According to DFT-HSE06, antisite Bi on the Y sublattice (BiY) in YBiP2O8 (space group I-4m2) (remark: further charges may be stable) has a transition level (4-/0) above E_v of 4.82 eV and a transition level (4-/0) below E_c of 1.42 eV.

According to r2SCAN with HSE06 band edges, Rh on Zn's site in ZnRhF5 (space group C2/c) (remark: further charges may be stable) has a donor level (0/+) above E_v of 1.78 eV and a donor level (0/+) below E_c of 1.45 eV.

At the r2SCAN+rVV10 with HSE06 band edges level, N incorporated on the Se sublattice (NSe) in orthorhombic silicon(IV) selenide (growth conditions most conducive to defect formation) (remark: further charges may be stable) shows a ΔH_f (E_F = E_VBM + E_g/2) of 2.32 eV.

According to r2SCAN with HSE06 band edges, Cl incorporated on the O sublattice (ClO) in Ga6Ba2O11 (space group Pnnm) (4g site at (0.06, 0.3, 0)) (remark: further charges may be stable) has a ZPL (h⁺ capture at q = -1) of 3.96 eV, a Franck-Condon shift d_FC for capture of a hole by a center of charge -1 of 1.11 eV, a mean energy of the phonons coupled to hole capture by a centre of charge -1 of 56 meV, a lower limit on the Huang–Rhys factor for hole capture by a center of charge -1 of 19.8, a classical activation energy for non-radiative capture of a hole by the defect with charge -1 of 1.83 eV and an emission peak energy for radiative hole capture in charge state -1 of 2.85 eV.

According to DFT-r2SCAN, the (010) facet of Al7Cu5Ca (space group Imm2) (terminated by a half-occupied layer of Al over Al and 4 Cu and, on the other side, terminated by a half-occupied layer of Al over CaCuAl3) has an avg. surface energy γ_s of 1.37 J/m2 and a tensile surface stress averaged over both faces and all in-plane directions of 1.5 N/m.

At the DFT-HSE06 level, the (100) facet of ordered Cd0.25Zn0.75O (space group Pmn21) (terminated by O over 2 Zn, from the bulk band edges) shows an electron affinity χ of 5.23 eV.

According to DFT-r2SCAN, the (100) facet of La5Si4 (space group P41212) (terminated by Si over LaSi) has a surface energy σ of 0.99 J/m2.

According to DFT-r2SCAN, Ta on Hf's site next to interstitial N in monoclinic HfO2 (space group P21/c) (remark: Ta_Hf–N_i can rearrange into a lower defect; N_i(-3) can rearrange into a lower defect; the host may rearrange around N_i(-3); N_i can rearrange into a lower defect) has a pairing energy (energy released on pairing) for Ta_Hf^× + N_i′′′ ⇌ (Ta_Hf–N_i)′′′ of 0.36 eV and a pairing energy (energy released on pairing) for Ta_Hf′ + N_i′′′ ⇌ (Ta_Hf–N_i)′′′′ of -0.11 eV.

According to DFT-r2SCAN, a neutral vacant Ni site (VNi) in Ga4Ni4Ca3 (space group I-43m) (Ni-rich limit) (remark: ends as Ga on Ni's site beside a vacancy of Ga) has a formation enthalpy of 1.52 eV.

At the r2SCAN+rVV10 level, the (001) surface of Sr3Se2S (space group Immm) (ending in Se over Sr) shows a calculated surface electronic gap of 1.96 eV.

At the r2SCAN with HSE06 band edges level, Ga5Sc3O12 (space group Ia-3d) shows an n-type Fermi-level limit below the conduction band edge of 0.93 eV.

According to DFT-r2SCAN, the (010) facet of SrLiBS3 (space group Pnma) (terminated by a half-occupied layer of Li over S) has a surface relaxation Δz of the outer Li atoms (relative to the slab center, outward positive) of -0.30 Å.

According to DFT-HSE06, the (-111) facet of ordered SnSe1.5S0.5 (space group P-1) (terminated by 2 Se over 2 Sn, from the bulk band edges) has an electron affinity χ of 5.38 eV.

At the r2SCAN+rVV10 with HSE06 band edges level, antisite S on the Sn sublattice (SSn) in 4H-stannic sulfide (remark: further charges may be stable) shows an emission linewidth at 300 K for electron capture by the +1 charge state of 0.29 eV.

At the DFT-r2SCAN level, the (001) facet of Ba2TiO4 (dibarium titanate) (space group P21/c) (terminated by Ba over O, from the bulk band edges) shows an IP of 4.36 eV.

According to r2SCAN+rVV10, a disordered solid solution of Cu2ZnSi0.667Ge0.333Te4 (space group I-42m) has a V/N of 26.4 Å³/atom.

At the DFT-HSE06 level, Br incorporated on the S sublattice (BrS) in BaS2 (barium disulfide) (space group C2/c) shows a donor level (0/+) above E_v of 1.68 eV, a donor level (0/+) below E_c of 1.03 eV, an acceptor level (-/0) above E_v of 1.73 eV and an acceptor level (-/0) below E_c of 0.97 eV.

According to r2SCAN with HSE06 band edges, a H interstitial defect (H_i) in Ga2AuCuO4 (space group P-6m2) (growth conditions most conducive to defect formation) has a formation energy (charge +1, Fermi level at VBM) of 1.06 eV, a formation energy (charge 0, Fermi level at VBM) of 1.83 eV and a formation energy (charge -1, Fermi level at VBM) of 3.42 eV.

According to DFT-HSE06, a vacant S site (VS) in Ag5SbS4 (space group Cmc21) (remark: further charges may be stable; From another starting structure this defect rearranged the whole cell, so a lower form exists, its energies are upper limits, and its levels may be wrong) has a transition level (0/2+) above E_v of 0.43 eV and a transition level (0/2+) below E_c of 1.13 eV.

According to DFT-r2SCAN, the (010) facet of BiLaSrBaO6 (space group P-1) (terminated by O over O and O, from the bulk band edges) has an electron affinity χ of 3.27 eV.

At the DFT-r2SCAN level, a Be–Ti defect pair (BeAl–TiAl) in wurtzite aluminium nitride (space group P63mc) shows a pairing energy (energy released on pairing) for Be_Al^× + Ti_Al^• ⇌ (Be_Al–Ti_Al)^• of 0.09 eV, a pairing energy (energy released on pairing) for Be_Al′ + Ti_Al^• ⇌ (Be_Al–Ti_Al)^× of 0.69 eV, a pairing energy (energy released on pairing) for Be_Al′ + Ti_Al^× ⇌ (Be_Al–Ti_Al)′ of 0.20 eV and a pairing energy (energy released on pairing) for Be_Al′ + Ti_Al′ ⇌ (Be_Al–Ti_Al)′′ of -0.42 eV.

According to r2SCAN with HSE06 band edges, Na on Sr's site in Sr(NO3)2 (space group Pa-3) (in equilibrium with the phases into which the crystal would decompose) (remark: further charges may be stable) has a formation energy (charge 0, Fermi level at VBM) of 2.50 eV and a formation energy (charge -1, Fermi level at VBM) of 4.74 eV.

According to r2SCAN+rVV10 with HSE06 band edges, Sb incorporated on the Sn sublattice (SbSn) in SnPbTe2 (space group R3m) (growth conditions most conducive to defect formation) (remark: further charges may be stable) has a formation energy (charge +1, Fermi level at VBM) of 0.17 eV and a formation energy (charge -1, Fermi level at VBM) of 0.80 eV.

According to DFT-r2SCAN, the (111) facet of Heusler AlNbCo2 (space group Fm-3m) (terminated by a half-occupied layer of Al over Co) has a surface relaxation Δz of the outer Al atoms (relative to the slab center, outward positive) of -0.15 Å.